First-principles data

1. TiSi2O6 (space group C222): HSE calculated energy gap 6.13 eV